DFT results

With r2SCAN, we obtain for Sc3IrZn3Ge2 in P-62m a reflectance (λ = 450 nm) of 50 %, a reflectance (λ = 550 nm) of 42 %, a reflectance (λ = 633 nm) of 51 % and a reflectance (λ = 650 nm) of 51 %.
With r2SCAN shifted to the HSE06 gap, we obtain for Na3Zn2RuO6 in C2/m a refractive index n for 589 nm light polarised normal to (001) of 2.13, a refractive index at 589 nm for light polarized at 20° to b of 2.55 and a refractive index n at 20° from [100] (λ = 589 nm) of 2.65.
Calculations on CaYIr4 in F-43m with r2SCAN yield a mean atomic volume of 17.8 Å^3/atom.
With r2SCAN, we obtain for Rh5AuIn4 in P4/mmm a plasma frequency ωp of 3.84 eV, a √⟨v_F²⟩ of 5.07 ×10⁵ m/s, an interconnect figure of merit ρλ of 19.8 ×10⁻¹⁶ Ω m², a lowest Drude plasma frequency of 3.28 eV, a Drude plasma energy (maximum over directions) of 4.09 eV and a ρ0λ along the best axis of 17.1 ×10⁻¹⁶ Ω m².
Calculations on AgCuHgSnSe4 in I-4 with r2SCAN+rVV10 yield a C16 of 0.0 GPa.
With r2SCAN, we obtain for the 193Ir Mössbauer spectrum of NiIr4 in I4/m a δ(Ir) relative to metallic Ir of 0.30 mm/s.
Calculations on (O2)ZrF5 in Cmmm with r2SCAN+rVV10 yield a mean atomic volume of 13.9 Å^3/atom.
With r2SCAN, we obtain for Y3NiRh2In3 in P-62m a reflectance (λ = 450 nm) of 51 %, a reflectance (λ = 550 nm) of 56 %, a reflectance (λ = 633 nm) of 48 % and a reflectance (λ = 650 nm) of 48 %.